Ba2SrCu3As3 in R32, R32-ordered, unlike-pair fraction 42% by PET-OMat-S (machine-learned potential) -> relative energy vs. the R32 ordering with 67% heteroatomic pairs -3.578 meV per atom